{"formula": "GaScAg2Se4", "sg": "I-4", "xc": "r²SCAN+rVV10", "bulk modulus K [GPa]": 58}
{"formula": "Mg2Pt2Ge", "sg": "C2/c", "xc": "DFT (r2SCAN)", "bulk modulus K [GPa]": 98}
{"formula": "PtFe8Nb3", "sg": "P3m1", "xc": "DFT (r2SCAN)", "bulk modulus K [GPa]": 169}
{"formula": "CoSiB2O6", "sg": "R-3", "xc": "r²SCAN+U", "bulk modulus K [GPa]": 198}
{"formula": "hexagonal rubidium nickel trifluoride", "sg": "P6_3/mmc", "xc": "r²SCAN+U", "bulk modulus K [GPa]": 68}
{"formula": "SrYNi2As2", "sg": "P-3m1", "xc": "DFT (r2SCAN)", "bulk modulus K [GPa]": 93}
{"formula": "CaNi3C4O12", "sg": "R32", "xc": "r²SCAN+U", "bulk modulus K [GPa]": 129}
{"formula": "NaMoP2O7", "sg": "P21/c", "xc": "r²SCAN+U", "bulk modulus K [GPa]": 68}
{"formula": "CaNi4C", "sg": "P6/mmm", "xc": "DFT (r2SCAN)", "bulk modulus K [GPa]": 148}
{"formula": "G-phase Ni16Sc6Ge7", "xc": "DFT (r2SCAN)", "bulk modulus K [GPa]": 162}
{"formula": "LaNiN", "sg": "P42/mmc", "xc": "DFT (r2SCAN)", "bulk modulus K [GPa]": 132}
{"formula": "Fe2SrPN", "sg": "Cmcm", "xc": "DFT (r2SCAN)", "bulk modulus K [GPa]": 108}